| compound | case | method | remark | XPS chemical shift ΔE$_{b}$ of the O 1s level relative to its mean in the defect-free film [eV] |
|---|---|---|---|---|
| a-InGaZnO$_{4}$ model prepared by cooling at 3 K/ps | O atom (neighbours Ga at 1.94 Å (which has 5 O), Zn at 2.06 Å (4 O), In at 2.25 Å (5 O), In at 2.31 Å (5 O); 2.73 Å from the defect) at an O vacancy holding one H (charge +1; as H on metal; the missing O was bonded to 3 In and 1 Zn; nearest metals Zn at 2.0 Å, In at 2.0 Å, In at 2.7 Å, In at 3.1 Å and Ga at 3.3 Å) | HSE06 ΔSCF on r²SCAN geometries | not checked against measurements; a learned potential made the glass; without the cell's charged background, about 0.2 eV higher per unit of positive charge | 0.16 |